Calculated properties

r2SCANh gives tetragonal PbTiO$_3$ in P4mm a calculated band gap of 2.9 eV.
r²SCAN gives CdI2-type PdTe$_2$ a calculated band gap of 0.0 eV. When it is measured, the band gap is 0 eV (C6, a metal, no gap).
GW (G0W0 from r2SCAN) gives r-BS in R-3m a calculated band gap of 3.4 eV. In the lab, it shows an optical gap of 3.1 eV (rhombohedral (r-BS), powder, absorption onset at 400 nm, p-type, UV-vis absorption).
HSE gives MgIn2N2 in R-3m a calculated band gap of 1.0 eV.